| compound | symmetry | case | theory | remark | result |
|---|---|---|---|---|---|
| α-Al2O3 | R-3c | Hf on Al's site next to La on Al's site, in its lowest form at each charge | hybrid DFT (HSE06) | the supercell may bias an open shell's anisotropy; its two charges lie on unlike sites or axes; not checked against measurements | ε(0/-1) − E_VBM at ΔV/V = -1.5% (hydrostatic) 7.464 eV; ε(0/-1) − E_VBM at ΔV/V = +1.5% (hydrostatic) 7.305 eV; Fermi level above E_V at which the stable charge state changes between 0 and -1, with -2% biaxial strain in the (001) plane 7.189 eV; Fermi level above E_V at which the stable charge state changes between 0 and -1, with +2% biaxial strain in the (001) plane 7.324 eV; ε(0/-1) − E_VBM for the lowest-energy orientation under [100] uniaxial stress at -1% strain 7.328 eV; ε(0/-1) − E_VBM for the lowest-energy orientation under [100] uniaxial stress at +1% strain 7.328 eV |
| baddeleyite-type hafnium dioxide | - | Sc_Hf–Ta_Hf complex, most stable geometry for each charge state | hybrid DFT (HSE06) | the supercell may bias an open shell's anisotropy; its two charges lie on unlike sites or axes; not checked against measurements | ε(+1/0) − E_VBM at ΔV/V = -1.5% (hydrostatic) 0.376 eV; ε(+1/0) − E_VBM at ΔV/V = +1.5% (hydrostatic) 0.395 eV; Fermi level above E_V at which the stable charge state changes between +1 and 0, with -2% biaxial strain in the (001) plane 0.425 eV; Fermi level above E_V at which the stable charge state changes between +1 and 0, with +2% biaxial strain in the (001) plane 0.379 eV; ε(+1/0) − E_VBM under [100] uniaxial stress at -1% strain 0.392 eV; ε(+1/0) − E_VBM under [100] uniaxial stress at +1% strain 0.369 eV |
| 4H-carborundum | P6₃mc, no. 186 | fluorine substitutional on carbon paired with a vanadium substitutional on silicon, most stable geometry for each charge state | hybrid DFT (HSE06) | its two charges lie on unlike sites or axes; not checked against measurements | ε(+2/0) − E_VBM at ΔV/V = -1.5% (hydrostatic) 1.533 eV; ε(+2/0) − E_VBM at ΔV/V = +1.5% (hydrostatic) 1.509 eV; Fermi level above E_V at which the stable charge state changes between +2 and 0, with -2% biaxial strain in the (001) plane 1.248 eV; Fermi level above E_V at which the stable charge state changes between +2 and 0, with +2% biaxial strain in the (001) plane 1.569 eV; ε(+2/0) − E_VBM for the lowest-energy orientation under [100] uniaxial stress at -1% strain 1.377 eV; ε(+2/0) − E_VBM for the lowest-energy orientation under [100] uniaxial stress at +1% strain 1.495 eV |
| GaN (gallium(III) nitride) | - | Mn_Ga–Beᵢ complex, most stable geometry for each charge state | hybrid DFT (HSE06) | the pair may not be bound; not checked against measurements | ε(+3/+2) − E_VBM at ΔV/V = -1.5% (hydrostatic) 0.064 eV; ε(+3/+2) − E_VBM at ΔV/V = +1.5% (hydrostatic) 0.050 eV; Fermi level above E_V at which the stable charge state changes between +3 and +2, with -2% biaxial strain in the (001) plane 0.066 eV; ε(+3/+2) − E_VBM for the lowest-energy orientation under [100] uniaxial stress at -1% strain 0.059 eV; ε(+3/+2) − E_VBM for the lowest-energy orientation under [100] uniaxial stress at +1% strain 0.037 eV |
| HfZrO₄ (hafnium zirconate) | Pc, no. 7 | Ta_Hf–V_Zr complex, atomically ordered alloy, global-minimum geometry for each charge state q | hybrid DFT (HSE06) | the supercell may bias an open shell's anisotropy; its two charges lie on unlike sites or axes; not checked against measurements | ε(-3/-4) − E_VBM at ΔV/V = -1.5% (hydrostatic) 5.271 eV; ε(-3/-4) − E_VBM at ΔV/V = +1.5% (hydrostatic) 5.179 eV; Fermi level above E_V at which the stable charge state changes between -3 and -4, with -2% biaxial strain in the (001) plane 5.279 eV; Fermi level above E_V at which the stable charge state changes between -3 and -4, with +2% biaxial strain in the (001) plane 5.185 eV; ε(-3/-4) − E_VBM under [100] uniaxial stress at -1% strain 5.211 eV; ε(-3/-4) − E_VBM under [100] uniaxial stress at +1% strain 5.236 eV |
| Si₂N₂O (disilicon dinitride oxide) | Cmc2₁, no. 36 | N_O–O_N complex, most stable geometry for each charge state | hybrid DFT (HSE06) | the supercell may bias an open shell's anisotropy; its two charges lie on unlike sites or axes; not checked against measurements | ε(+1/0) − E_VBM at ΔV/V = -1.5% (hydrostatic) 1.120 eV; ε(+1/0) − E_VBM at ΔV/V = +1.5% (hydrostatic) 1.094 eV; Fermi level above E_V at which the stable charge state changes between +1 and 0, with -2% biaxial strain in the (001) plane 1.203 eV; Fermi level above E_V at which the stable charge state changes between +1 and 0, with +2% biaxial strain in the (001) plane 1.050 eV; ε(+1/0) − E_VBM under [100] uniaxial stress at -1% strain 1.159 eV; ε(+1/0) − E_VBM under [100] uniaxial stress at +1% strain 1.050 eV |
| monoclinic gallia | - | Be_Ga–Cl_O complex, most stable geometry for each charge state | hybrid DFT (HSE06) | the supercell may bias an open shell's anisotropy; not checked against measurements | ε(+1/0) − E_VBM at ΔV/V = -1.5% (hydrostatic) 0.537 eV; ε(+1/0) − E_VBM at ΔV/V = +1.5% (hydrostatic) 0.619 eV; Fermi level above E_V at which the stable charge state changes between +1 and 0, with +2% biaxial strain in the (001) plane 0.679 eV; ε(+1/0) − E_VBM under [100] uniaxial stress at -1% strain 0.530 eV; ε(+1/0) − E_VBM under [100] uniaxial stress at +1% strain 0.625 eV |
| cubic boron nitride | - | S_N–V_B complex, most stable geometry for each charge state | hybrid DFT (HSE06) | not checked against measurements | ε(-1/-2) − E_VBM at ΔV/V = -1.5% (hydrostatic) 3.511 eV; ε(-1/-2) − E_VBM at ΔV/V = +1.5% (hydrostatic) 3.305 eV; ε(-1/-2) − E_VBM at -2% (001) biaxial strain, lowest-energy orientation 3.530 eV; ε(-1/-2) − E_VBM at +2% (001) biaxial strain, lowest-energy orientation 3.028 eV; ε(-1/-2) − E_VBM for the lowest-energy orientation under [110] uniaxial stress at -1% strain 3.459 eV; ε(-1/-2) − E_VBM for the lowest-energy orientation under [110] uniaxial stress at +1% strain 3.349 eV |
| zinc-blende ZnS | - | Ag_Zn–V_Zn complex, most stable geometry for each charge state | hybrid DFT (HSE06) | the pair may not be bound; not checked against measurements | ε(-2/-3) − E_VBM at ΔV/V = -1.5% (hydrostatic) 1.904 eV; ε(-2/-3) − E_VBM at ΔV/V = +1.5% (hydrostatic) 1.884 eV; ε(-2/-3) − E_VBM at -2% (001) biaxial strain, lowest-energy orientation 1.892 eV; ε(-2/-3) − E_VBM at +2% (001) biaxial strain, lowest-energy orientation 1.803 eV; ε(-2/-3) − E_VBM for the lowest-energy orientation under [110] uniaxial stress at -1% strain 1.885 eV; ε(-2/-3) − E_VBM for the lowest-energy orientation under [110] uniaxial stress at +1% strain 1.871 eV |